First-principles data

Q: What does r²SCAN give for GaAl4As2P3 in P1, no. 1 (remark: doubtful: it includes the strain energy of another functional's geometry)?
A: The mixing energy relative to GaAl4As5 and GaAl4P5 in the I-4 structure is 5.839 meV atom⁻¹.